First-principles data

Bi6SeO12 (R-3), O interstitial; r2SCAN with HSE06 band edges (remark: further charges may be stable); unpaired electron number in the q = +2 state 0.00; unpaired electron number in the q = 0 state 0.00; unpaired electron number in the q = -1 state 1; unpaired electron number in the q = -2 state 0.00